Simulation summary

Within optB86b-vdW, a parallel bilayer of GaSe-type AlSe on HfSe2 in AbC BccB stacking (sites lettered from the bottom, anions in capitals, strained to a common lattice) (remark: not checked against measurements) is found to have an electrostatic potential step (vacuum above minus below) of 31.1 mV, an interlayer shear mode of rigid layers of 11.4 cm-1 and an interlayer breathing mode of rigid layers of 28.9 cm-1.
Within HISS, the Li_Ga–Zn_Ga pair in hexagonal gallium(III) nitride (net spin 1 μB at charge 0 and 2 μB at charge -1, in a metastable form at charge -1) (remark: such values missed their lab check) is found to have an emission width at 0 K (hole capture at charge -1) of 0.45 eV.
An ordered monolayer of the phosphonic acid C11H25O3P (R-PO(OH)2 → RPO3H* + H*, R = undecyl, H* on a surface anion) on uncoated rutile-phase TiO₂(110) (2.61 molecules per nm², 1 per cell) was studied in rev-vdW-DF2 (remark: this kind of calculation missed its lab check; sensitive to the slab's thickness), where its monolayer thickness (from the uncoated surface's top atom to the molecules', not counting H) equals 8.9 Å.
The reaction Si-CH3 + H2S → Si-SH + CH4 of one molecule with one Si-CH3 bond in organosilica glass (SiCOH) with equimolar CH3 and Si (model composition Si₂₂C₂₂O₃₃H₆₆) (at one 1.85 Å bond picked for a low transition state, with the attacked Si bonded to 2 O and 2 C, and the leaving C to 3 H and 1 Si at angles of 111°, 111° and 113° to the bond, at the transition state) was studied in r²SCAN+rVV10 (remark: the glass is a bond-switching model), where its Bader charge of the attacked Si equals 2.97 e, its Bader charge of the leaving C equals -0.51 e, its Bader charge of the molecule's S equals -0.46 e and its Bader charge of the transferred H equals 0.15 e.
Within LAK on r²SCAN geometries, a Ga atom (neighbours O at 1.87, 1.90, 2.04 and 2.04 Å; H at 1.66 Å; nearest metal Zn at 2.96 Å; 1.66 Å from the defect) at interstitial H (charge -1; as H on metal; nearest metals Ga at 1.7 Å, Zn at 1.7 Å, Ga at 2.6 Å, Zn at 2.9 Å and Zn at 3.3 Å) in a-GaZnO (Ga:Zn = 1:2) (remark: such values missed their lab check; a learned potential made the glass; usually not the lowest form at this charge) is found to have a quadrupole coupling C_Q of ⁷¹Ga of -7.3 MHz and a field-gradient asymmetry η of 0.58.
an O vacancy near the interface of SiO2 on the polar faces of 4H-SiC (1.2 Å into the amorphous SiO2 from interface 2, the C face, (000-1), of 4H-SiC against SiO2, total charge 0, reaction: among the atoms of Si-Si + H2, a step that breaks H-H and forms Si-H and Si-H) was studied in HSE06 (remark: one path at one site in one model; a more direct path may be much lower; not checked against measurements), where its forward barrier equals 0.81 eV and its reverse barrier equals 2.85 eV.
A C atom (bonded to 3 H and O; C-O 1.44 Å; one of 2 alike) of intact adsorbed SiPh(OMe)3 on amorphous SiO₂ after drying, with 1.4 free OH/nm² and exposed, strained Si centers (coverage 0.69 per nm²) was studied in r²SCAN on r²SCAN+rVV10 geometries (remark: one small patch, and a learned potential made the glass; the surface is metastable, as it has a lower form; at best metastable, as a reacted form is lower), where its Bader charge of C (ground state) equals 0.48 e, its Bader charge of C (with the core hole, counting its charge) equals -0.59 e, its adsorbate's gain of Bader electrons with the core hole (which overstates the charge transfer) equals 0.07 and its range of the initial-state C 1s shifts over the like atoms (highest less lowest) equals 0.09 eV.
Within HSE06, H-decorated O vacancy near the interface of amorphous Al₂O₃ on amorphous SiO₂ (0.5 Å into the amorphous Al2O3 from interface 2) (remark: one site in one model; the passivant doesn't stay bonded at the defect; its depth differs with its charge) is found to have a net spin moment (charge state +3) of 0.00 μB, a length of the H atom's shortest bond, to O (charge state +3) of 0.984 Å and an intrinsic atomic orbital (IAO) charge of the H atom (charge state +3) of 0.43 e.